First-principles data

[vdW-DF2] HfCp(NMe2)3 adsorbed on Mo(110), with half a layer of O in threefold hollows (2×1), coverage 0.89 per nm², reacted: split into HfC9H17N2 (on Mo and O) and C2H6N (on Mo), 1 Hf-N bond opened (remark: not checked against measurements; other products may be lower): reactive adsorption energy from the gas (negative if exothermic) = -1.98 eV
[ωB97M-V//r²SCAN+rVV10] butanal adsorbed on amorphous SiO2 with 4.1 Si-CH3 per nm², coverage 0.69 per nm², reacted: C5H11O (with CH3 from the surface, on Si) (remark: not checked against measurements; one small patch, and a learned potential made the glass; other products may be lower): reactive adsorption energy from the gas (negative if exothermic) = -2.01 eV
[rev-vdW-DF2//r²SCAN+rVV10] F2 adsorbed on clean Si(100)-(2×2), primitive cell, buckled dimers, coverage 0.85 per nm², reacted: split into 2 × F (on Si), 1 F-F bond opened (remark: the same calculation in r2SCAN+rVV10 missed its lab check): reactive adsorption energy from the gas (negative if exothermic) = -9.18 eV
[vdW-DF2] GaEt3 adsorbed on Ir(111), with a quarter layer of O in fcc hollows (2×2), coverage 0.98 per nm², reacted: split into GaC2H5 (on Ir and O), C2H5 (on O) and C2H5 (on Ir), 2 Ga-C bonds opened (remark: not checked against measurements; other products may be lower): reactive adsorption energy from the gas (negative if exothermic) = -2.64 eV
[rev-vdW-DF2//r²SCAN+rVV10] NF3 on clean anatase TiO2(101), coverage 0.86 per nm², reacted: split into NO (with O from the surface, unbound) and 3 × F (on Ti), 3 F-N bonds opened (remark: not checked against measurements; other products may be lower): reactive adsorption energy from the gas (negative if exothermic) = -4.37 eV
[vdW-DF2] EtOH/Ti(0001) (clean surface), coverage 0.84 per nm², reacted: split into C2H5O (on Ti) and H (on Ti), 1 O-H bond opened (remark: the same calculation in r2SCAN+rVV10 missed its lab check; other products may be lower): reactive adsorption energy from the gas (negative if exothermic) = -3.58 eV
[vdW-DF2] NF3 adsorbed on the clean Co(0001) surface, coverage 1.19 per nm², reacted: split into N (on Co) and 3 × F (on Co), 3 F-N bonds opened (remark: the same calculation in r2SCAN+rVV10 missed its lab check; other products may be lower): reactive adsorption energy from the gas (negative if exothermic) = -7.99 eV
[rev-vdW-DF2] adsorbed SiCl4 on the distorted bare c-TaN(100) surface, coverage 0.65 per nm², reacted: split into Si (on N) and 4 × Cl (on Ta), 4 Si-Cl bonds opened (remark: the same calculation in r2SCAN+rVV10 missed its lab check; the thin slab distorts; the surface is metastable, as it has a lower form; other products may be lower): reactive adsorption energy from the gas (negative if exothermic) = -3.75 eV